Calculated properties

crystal; space group; system; theory; remark; result
Ga2O3 (amorphous); -; "O atom (bonded to 3 Ga; 2.94 Å from the defect) at interstitial H (charge +1; as a hydroxyl; nearest metals Ga at 2.4 Å, Ga at 2.5 Å, Ga at 3.0 Å, Ga at 3.1 Å and Ga at 3.2 Å)"; r2SCAN meta-GGA; "such values missed their lab check; a learned potential made the glass"; "C_Q(¹⁷O) 5.63 MHz; quadrupolar asymmetry parameter ηQ 0.16"
AlN; -; (O(N) + Zr(Al)) complex, charge +1, spin 1/2, about Cs symmetry, nucleus: N with 4 Al at 1.90 to 2.00 Å and 1 Zr at 2.69 Å, 2.69 Å from the atom with the most spin; HSE06 hybrid DFT; -; p-projected spin magnetization within the atom's PAW sphere 0.003 electrons
HfC; Fm-3m; Fe migration by the interstitial mechanism; PBEsol on r2SCAN geometries; not checked against measurements; "migration barrier in all three dimensions 0.99 eV; transition-state solution energy of Fe, highest saddle, vs. elemental bulk Fe 7.12 eV"
WCl5 on an initially clean (110) surface of InP; -; coverage 0.68 × 10¹⁴ cm⁻², molecular state; r2SCAN+rVV10; -; "surface distortion energy 1.13 eV; distortion energy of the adsorbate, E_dist,ads 2.03 eV; interaction energy of the strained adsorbate and surface in the distortion/interaction analysis -5.28 eV; non-local van der Waals contribution to the adsorption energy -0.57 eV; change in zero-point energy upon adsorption 0.01 eV; maximum harmonic frequency of the adsorbate 393 1/cm"
gas-phase conversion of MoCl4 to Mo(OOH)Cl3 via protonolysis by H2O2 with release of HCl; -; -; CCSD(T)//ωB97X-D3(BJ); the same calculation in ωB97M-V missed its lab check on transition metals' reaction enthalpies; ΔH_rxn at 298 K -8.9 kJ mol⁻¹
orthorhombic IrSi; Pnma, orthorhombic; F(i), lowest-energy site, kick-out configuration with F on the Si site, F coordinated by 1 Si and 1 Ir, host Si displaced from lattice sites, F referenced to F2 gas; r2SCAN meta-GGA; not checked against measurements; "solution energy E_sol excluding zero-point energy 0.46 eV; ZPE-corrected solution energy 0.49 eV"
bulk GaAs (F-43m) in which 1.56% of the gallium sites are occupied by lead (impurity density 3.4×10²⁰ cm⁻³); -; ordered array of charge-neutral dopants, undoped r2SCAN cell parameters, dopant point group -43m; r2SCAN meta-GGA; not checked against measurements; "mean nearest-neighbour distance of lead 2.710 Å; deviation of the lead position from the ideal site 0.00 Å; mean bond distance between the atom to be replaced and its first neighbours in the perfect host crystal 2.454 Å"
a-InGaZnO4 (cooling rate 3 K/ps); -; O atom (neighbours Ga at 1.91 Å (which has 5 O), In at 2.09 Å (6 O), Zn at 2.09 Å (5 O), In at 2.29 Å (6 O)), defect-free, melt-quenched sample 5, broadened by 1 eV, energy scale aligned to the experimental peak of ZnO; r2SCAN with a full core hole; "not checked against measurements; a learned potential made the glass"; "σ_peak (O K-edge absorption, 1st of 3 peaks) 0.92 Mb; cross section at the 2nd of 3 maxima in the O K-edge NEXAFS 0.96 Mb; photoabsorption cross-section σ at the 3rd of 3 O K-edge peaks 0.71 Mb"
an O vacancy near the interface of SiO2 on the polar faces of 4H-SiC; -; 5.2 Å into the amorphous SiO2 from interface 1, the Si face, (0001), of 4H-SiC against SiO2, total charge 0, reaction: Si-Si + NH3 → Si-NH2 + H-Si; RPBE; "one path at one site in one model; an end point may not be fully relaxed; more than one step, with one saddle converged; the path dips below its start; the reactants have a lower arrangement; not checked against measurements"; forward activation energy 1.18 eV
gas-phase reaction between Sn(N(CH3)2)4 and BH3 that forms SnH(N(CH3)2)3 and BH2N(CH3)2; -; -; transition-state theory with Eckart tunneling on PW6B95-D3(BJ)//ωB97X-D3(BJ); "not checked against measurements; in ωB97M-V at 300 °C it's limited by collisions, so only an upper bound; overstated, as the saddle lies below the reactants"; "log10 k_HPL at 100 °C (k in cm³/molecule/s) -9.2; log10 k_HPL at 200 °C (k in cm³/molecule/s) -9.2; log10 k_HPL at 300 °C (k in cm³/molecule/s) -9.1; log10 k_HPL at 400 °C (k in cm³/molecule/s) -9.1"
Sn on Si's site near the interface of SiO2 on Si0.75Ge0.25(001) strained to Si; -; a-SiO2 side, 1.1 Å from interface 1, site with 4 O nearest neighbors; r2SCAN meta-GGA; "one site in one model; a metastable level in HSE06; the same calculation in HSE06 missed its lab check"; energy of the -1/-2 transition level relative to the valence-band edge of Si0.75Ge0.25 0.34 eV
(111) face of bare silver; -; ordered monolayer of the sulfonic acid C4H10O3S (R-SO3H → RSO3* + ½ H2, R = butyl); BEEF-vdW on rev-vdW-DF2 geometries; this kind of calculation missed its lab check; packing density with the lowest energy per molecule among 3.47, 3.97 and 4.63 3.97 molecules/nm²
AlH(CH3)2 adsorbed on Al-terminated RuAl(100) precovered with 2.5 Me-amd per nm²; -; 1.61 nm² cell, Me-amd: N,N'-dimethylacetamidinate; r2SCAN+rVV10//rev-vdW-DF2; "the same calculation in rev-vdW-DF2 missed its lab check on clean surfaces; the clean surface's cell may differ in width"; ΔΔE_ads vs. clean surface (positive = weaker binding) 0.22 eV
amorphous In-Zn oxide (In:Zn = 1:2); -; O atom (bonded to 2 In and 2 Zn at 2.06 to 2.13 Å), defect-free, quenched sample 6; r2SCAN meta-GGA; "such values missed their lab check; a learned potential made the glass"; "C_Q(¹⁷O) 1.75 MHz; quadrupolar asymmetry parameter ηQ 0.87"
[SnI(H2O)5]⁺ dissolved in water; -; pentagonal pyramidal, singlet; ωB97M-V/SMD//B3LYP-D4 with no outer waters; a structure keeps a stray imaginary mode; "Wiberg index for the tin–iodine bond 0.79; minimum Sn–water Wiberg bond order 0.15; WBI_max(Sn–OH₂) 0.22"
non-crystalline SiCN hydrogenated to 21 at.% H (cell formula Si46N32C26H28); -; reaction Si-H + HBr → Si-Br + H2 of one molecule with one Si-H bond, site: 1.49 Å Si–H bond selected for low product energy, Si coordinated by 1 H, 2 N and 1 C, leaving H by 1 Si; PBE0-D3(BJ) on r2SCAN+rVV10 geometries; "the glass is a bond-switching model; this glass's gap and easiest reactions may be those of defects"; "theoretical band gap Eg at Γ of the pristine host (no molecule present) 4.65 eV; theoretical HOMO–LUMO gap of the reactant-complex cell at Γ 4.65 eV; theoretical Γ-point band gap of the cell at the transition state 4.23 eV; theoretical Γ-point band gap of the product supercell 4.63 eV"
interstitial H near the interface of ZrO2/SiO2 on Si(001); -; 2.0 Å inside the amorphous ZrO2 layer from interface 3 (second SiO2/ZrO2 boundary), coordinated by 1 O when q = +1 and by 2 Zr when q = -1; TASK; "one site in one model; shallow levels aren't counted; its depth differs with its charge"; "energetically favored charge state with EF at the VBM of silicon 1 e; stable charge q with the Fermi energy at the bottom of the Si conduction band -1 e"
CO2* → CO* + O* on Ir(211) precovered with 9.1 O/nm²; -; slab area 1.09 × 10⁻¹⁴ cm² per cell; optB88-vdW//rev-vdW-DF2; "the same calculation in rev-vdW-DF2 missed its lab check on clean surfaces' barriers; the layer rearranges into a higher form than its reference, and a lower one may exist; the layer has a lower arrangement that the search missed; the search may have missed a lower arrangement of the layer"; reverse barrier referenced to the products adsorbed separately 0.85 eV
non-crystalline In-Ga oxide of metal composition In:Ga = 3:1; -; "O atom (of a hydroxyl; neighbours Ga at 1.97 Å (which has 4 O), In at 2.34 Å (5 O), In at 2.64 Å (6 O); H at 0.986 Å; 0.99 Å from the defect) at an O vacancy holding two H (charge +2; as one H on metal and a hydroxyl; the missing O was bonded to 2 In and 2 Ga; nearest metals Ga at 1.8 Å, In at 2.4 Å, Ga at 2.4 Å, In at 2.4 Å and Ga at 3.4 Å)"; HSE06 on r2SCAN geometries; "such values missed their lab check; a learned potential made the glass; the sign means little, as η is near 1"; "C_Q(¹⁷O) 5.23 MHz; quadrupolar asymmetry parameter ηQ 0.94"
cubic diamond (C); -; F(C), charge -1, C3v symmetry, atom: the defect's F, with 1 C as neighbours; RPBE at r2SCAN's lattice; -; Einstein wavenumber ν̃_E in the stiffest direction with the remaining atoms held fixed 779 1/cm
ZrO2(-111) (monoclinic, clean surface); -; ordered monolayer of the sulfonic acid C6H6O3S (R-SO3H → RSO3* + H*, R = phenyl, H* on a surface anion); r2SCAN+rVV10 on rev-vdW-DF2 geometries; "not checked against measurements; a small difference, which magnifies errors"; reaction energy ΔEr per molecule inserted into the monolayer (from 2.25 to 4.51 molecules/nm², negative if downhill) -1.9 eV
parallel-plate capacitor of wurtzite-type Zn0.67Mg0.33O(0001) with both Ta(110) plates grounded; -; thickness 8 cation planes, ordered alloy, minority cation in zigzag chains, electrode bcc Ta strained to match the film, single polar domain; PBEsol with a finer k-mesh on r2SCAN+rVV10 geometries; "the same calculation in HSE06 missed its lab check; an interface reacted; carriers spilled into the film in r2SCAN+rVV10, so barriers and fields reflect a pinned band edge, not the interface"; "electron injection barrier at the electrode from which the polarization points away -0.51 eV; Schottky barrier for electrons ΦBn (P toward the contact) -0.47 eV; hole barrier height for polarization directed away from the interface 2.14 eV; p-type Schottky barrier with polarisation pointing towards the interface 2.09 eV"
a-HfO2 with F coverage of 6.7 nm⁻²; -; "F atom (bonded to W; one of 3 alike) of intact adsorbed WF6, coverage 0.84 × 10¹⁴ cm⁻²"; r2SCAN ΔSCF on r2SCAN+rVV10 geometries; "its lab check passed, but had no case like this; one small patch, and a learned potential made the glass; the surface is metastable, as it has a lower form; a bond of the surface opens"; F 1s core ionization energy (relative to the vacuum level of the surface with no adsorbate, calibrated using one experimental peak) 690.81 eV
S diffusion along the Σ3 (112)[1-10] symmetric tilt grain boundary in fcc Rh; -; -; DFT (PBEsol); the same calculation in r2SCAN missed its lab check; "[1-10] diffusion activation energy, migration plus any defect formation 0.86 eV; [11-1] diffusion activation energy, migration plus any defect formation 2.60 eV; minimum activation energy over directions, referenced to bulk diffusion -1.65 eV; activation enthalpy of s·δ·Dgb relative to volume diffusion, lowest-energy direction -2.97 eV"
O diffusion along the coincidence interface of Mo(110) with N-terminated WC-type TaN(0001); -; matched at 15:14 surface cells, rotated by 0.4°, TaN strained by 1.4% and -0.7%; DFT (PBEsol); "the same calculation in r2SCAN missed its lab check; an idealized interface; metastable, as the host can rebuild around the defect; the path in the bulk is nearly flat, and its top is unsure"; "minimum activation energy over directions, referenced to bulk diffusion 1.86 eV; activation enthalpy of s·δ·Dgb relative to volume diffusion, lowest-energy direction -0.30 eV"
Be/Si co-substituted wurtzite GaN with cation-site fractions of 4.17% Be and 4.17% Si; -; fully relaxed, one Ga44Be2Si2N48 SQS, uniform switching through the layered hexagonal (P6_3/mmc) structure; r2SCAN+rVV10; "this method missed its lab check; real films switch at far lower fields"; "intrinsic coercive field from max. dE/dP along the path, forward switching 38.8 MV/cm; theoretical intrinsic coercivity from the steepest slope of the polarization-reversal path, backward 39.0 MV/cm"
H-passivated Ge(111), one H per top Ge; -; "reaction Ge-H* + Si2Cl6 → Ge-Si(SiCl3)Cl2* + HCl (ligand exchange on a hydrogen-ended surface; SiCl3 = trichlorosilyl), slab model with a 1.25 nm² lateral cell"; transition-state theory on HSE06-D3(BJ)//r2SCAN+rVV10; not checked against measurements; "base-10 logarithm of the rate constant (s⁻¹) at 300 °C, with the adsorbed state as the initial state -4.8; base-10 logarithm of the rate constant (s⁻¹) at 400 °C, with the adsorbed state as the initial state -2.2"
diamond cubic Si; Fd-3m; Au on Si's site next to In on Si's site, charge -1, spin 1/2, about Cs symmetry, nucleus: Si with 4 Si at 2.32 to 2.36 Å, 4.7 Å from the atom with the most spin, mean of 2 alike; HSE06 hybrid DFT; the isotropic part lacks core polarization; "Si-29 contact hyperfine constant -13.4 MHz; silicon-29 dipolar hyperfine coupling constant (A∥ − A_iso)/2 -2.54 MHz"
MgO; -; (Al(Mg) + Va(Mg)) complex, charge 0, spin 1/2, about Cs symmetry, nucleus: Mg with 6 O at 2.03 to 2.15 Å, 2.15 Å from the atom with the most spin, mean of 2 alike; DD-PBE0 on HSE06 geometries; "HSE06, which gave the structure, may spread the hole too far; its structure isn't quite that of the measured centre"; "e²qQ/h for ²⁵Mg 4.38 MHz; net spin within the atom's Voronoi cell -0.005 electrons"
gaseous AuMe2(PMe3); -; name: dimethyl(trimethylphosphine)gold; binary-encounter-Bethe (BEB) theory on G0W0 levels//ωB97X-D3(BJ); not checked against measurements; "maximum total electron ionization cross section σ_max 28.4 Å²; position of the maximum in the electron ionisation cross-section 70 eV"
α-quartz SiO2(0001) with 9.7 geminal silanols per nm² after substituting Cl for 9.7 OH per nm²; -; one impact of a neutral 50 eV Ar atom, polar angle 0°, aim 0.1 Å from highest Si, trajectory clearing Cl at 1.5 Å above the top by 1.31 Å and Si at the top by 0.10 Å, T_slab = 0 K, depth origin at the host's highest atom, positive downward; r2SCAN molecular dynamics; one trajectory, not a mean; "lattice kinetic energy of the slab at time 28.1 fs 15.68 eV; lattice kinetic energy of the slab at time 30.6 fs 19.20 eV; lattice kinetic energy of the slab at time 51.4 fs 21.43 eV; lattice kinetic energy of the slab at time 96.8 fs 19.16 eV; lattice kinetic energy of the slab at time 119.3 fs 19.60 eV; lattice kinetic energy of the slab at time 166.5 fs 19.08 eV"
amorphous In-Ga oxide (In:Ga = 1:1); -; In atom (bonded to 6 O at 2.10 to 2.24 Å), defect-free, quenched sample 8; HSE06 on r2SCAN geometries; "such values missed their lab check, which had only other elements; a learned potential made the glass"; C_Q (e²qQ/h) of ¹¹⁵In -107 MHz